| formula | space group | system | functional | remark | result | experiment |
|---|---|---|---|---|---|---|
| body-centered tetragonal zinc monoxide(110) | - | 17.6 Å thin film | r²SCAN+D3(BJ) | - | ionization potential 6.1 eV | ZnO (P63mc): ionisation energy 8 eV (approximate) |
| LiCuCl<sub>2</sub> | P3m1 | - | GGA-PBE | - | calculated band gap 1.4 eV | - |
| SnGeO<sub>4</sub> | P-42<sub>1</sub>m | - | AM05 | doubtful: it includes the strain energy of another functional's geometry | formation energy -1.5 eV per atom | - |
| GaAl<sub>4</sub>As<sub>3</sub>Sb<sub>2</sub> | Cm | Mg<sub>Al</sub> (site 4 of 4), substitution level 1/12 | GGA-PBE | - | lattice constant a 7.246 Å; lattice constant b 4.187 Å; lattice constant c 17.48 Å; mean distance from the doped site to its 4 nearest neighbours 2.665 Å; change in volume per atom 0.698 % | - |
| Al2 As1 Ga1 In1 P3 | Ima2 | - | HSE | - | calculated band gap 2.0 eV | - |
| TaAg<sub>3</sub>(111) | Pm-3m | 9.6 Å thin film | GGA-PBEsol | - | work function 4.5 eV | - |
| SnSi2 | I41/amd | (110) surface, 7.0 Å film | PET-OMAD-S (machine-learned potential) | - | surface energy 1.1 J/m² | - |
| bismuth antimonide(11-20) | R3m | 9.0 Å thin film | HSE06@PBE | - | calculated band gap 0.3 eV | - |
| SnGeSiN4 | Pm | - | GGA-PBEsol | - | lattice constant a 8.008 Å; lattice constant b 3.127 Å; lattice constant c 8.047 Å; β of the conventional cell 117.3 ° | - |
| WMoN2 | P3m1 | S substituting for N (site 3 of 4), 1 in 16 | r²SCAN | - | density of states within about 0.4 eV of the Fermi level 0.388 states/eV per atom | - |
| PtCuAl<sub>4</sub> | I422 | Ru<sub>Pt</sub>, substitution level 1/4 | RPBE | - | density of states within about 0.4 eV of the Fermi level 0.381 states/eV per atom | - |
| Ni3Fe | I4/mmm | neutral Ni vacancy (site 2 of 2), 32-atom cell, Ni-rich | vdW-DF-cx | doubtful: it includes the strain energy of another functional's geometry | formation energy 2.3 eV | - |
| SrMgO<sub>2</sub>(001) | Pnma | 10.8 Å thin film | PBE+D3(BJ) | - | ionization potential 5.5 eV | - |
| VSeTe | P-3m1 | - | rev-vdW-DF2 | - | lattice constant a 3.452 Å; lattice constant c 13.24 Å; density 6.259 g/cm³; mean distance to the nearest neighbour 2.562 Å; mean spacing of the layers 6.621 Å | - |
| lithium bromide | - | (001) thin film, thickness ~14 Å, Na replacing the outermost Li atoms | PBE+D3(BJ) | - | electron affinity 1.4 eV | - |
| TiNbB<sub>2</sub>(010) | Amm2 | 6.5 Å thin film | r²SCAN | - | mean distance to the nearest neighbour 2.034 Å; distance between the film's outermost nuclei 4.823 Å; shortest distance between two atoms 1.747 Å | - |
| In<sub>2</sub>GaAl<sub>3</sub>N<sub>6</sub> | P3m1 | Se<sub>N</sub> (site 6 of 6), 16.7% Se doping | r²SCAN | doubtful | net spin moment of the cell 0.120 μB; largest spin moment on one atom 0.078 μB | - |
| diphosphorus trisulfide | P-1 | 2D sheet, 2-layer-thick film | PBE0@PBE | - | calculated smallest direct gap 3.674 eV | - |
| GaAl2P3 | Imm2 | As substituting for P (next to 2 Al and 2 Ga), 1 in 15 | revPBE+D3(BJ) | doubtful: it includes the strain energy of another functional's geometry | substitution energy 0.3 eV | - |
| TbLaTe<sub>6</sub> | Amm2 | 2D sheet, 2-layer-thick film | r²SCAN | not the ground state | largest spin moment on one atom 5.957 μB | - |
| ScRu<sub>2</sub> | P6<sub>3</sub>/mmc | - | GGA-PBE | - | density of states within about 0.4 eV of the Fermi level 1.060 states/eV per atom | - |
| NaInSe<sub>2</sub> | R-3m | Ti<sub>In</sub>, 14.3% Ti doping | GGA-PBEsol | - | largest spin moment on one atom 0.580 μB | - |
| aluminum orthoniobate | Pbcn | - | HSE06+D3(BJ) | - | calculated widest gap near the Fermi level 4.236 eV; calculated gap between filled and empty levels 4.236 eV | - |
| CdGeI<sub>4</sub> | Pm | 2D sheet, 3-layer-thick film | PBE+D3(BJ) | - | cleavage energy 0.2 J/m² | - |